Pd2Cu8AgAu13 (Cmmm); DFT-r2SCAN; D<sub>calc</sub> 15.34 g/cm3; E<sub>compound</sub> − E<sub>competing</sub> phases 1 meV per atom; atomization energy per atom 3.69 eV atom⁻¹; total DOS at the Fermi energy 0.23 per eV per atom
TiNb<sub>3</sub>Re<sub>2</sub>B<sub>4</sub> (#38); DFT (LDA); D<sub>calc</sub> 10.82 g/cm3; E<sub>compound</sub> − E<sub>competing</sub> phases -17 meV per atom; total DOS at the Fermi energy 0.33 per eV per atom
double perovskite La<sub>2</sub>MgGeO<sub>6</sub>; DFT-r2SCAN; D<sub>calc</sub> 6.66 g/cm3; E<sub>compound</sub> − E<sub>competing</sub> phases -22 meV per atom; atomization energy per atom 6.17 eV atom⁻¹
Li2CdSiSe4 (I-42m); DFT-r2SCAN; D<sub>calc</sub> 4.09 g/cm3; atomization energy per atom 3.34 eV atom⁻¹
Li<sub>4</sub>Sr<sub>4</sub>Sb<sub>3</sub>As (#194); DFT-r2SCAN; D<sub>calc</sub> 4.17 g/cm3; E<sub>compound</sub> − E<sub>competing</sub> phases 17 meV per atom; atomization energy per atom 3.14 eV atom⁻¹
Ir<sub>3</sub>Pt<sub>2</sub>Sn<sub>4</sub>Bi<sub>2</sub> (#164); DFT-r2SCAN; D<sub>calc</sub> 12.96 g/cm3; E<sub>compound</sub> − E<sub>competing</sub> phases 32 meV per atom; atomization energy per atom 4.85 eV atom⁻¹; total DOS at the Fermi energy 0.34 per eV per atom
Ac<sub>6</sub>WO<sub>12</sub> (#148); r2SCAN+rVV10; D<sub>calc</sub> 8.70 g/cm3; E<sub>compound</sub> − E<sub>competing</sub> phases 15 meV per atom; atomization energy per atom 6.91 eV atom⁻¹
ReTc<sub>3</sub> (#194); DFT-r2SCAN; D<sub>calc</sub> 13.91 g/cm3; atomization energy per atom 6.58 eV atom⁻¹; total DOS at the Fermi energy 0.90 per eV per atom